Calculated properties

* substitutional nitrogen impurity (N_O) in amorphous InGaZnO₄ prepared by melt quenching at 3 K/ps, at an O site originally bonded to Ga at 1.87 Å, Zn at 2.06 Å, In at 2.12 Å: HISS (remark: a learned potential made the glass; not checked against measurements, and a related check on crystals missed; one site in one model) ΔE_rxn of O vacancy filling (½N₂ reference, charge 0 → -1, EF = EC, negative when favored) -0.62 eV, ΔE_rxn of O vacancy filling (½N₂ reference, charge +2 → -1, EF = EC, negative when favored) -1.45 eV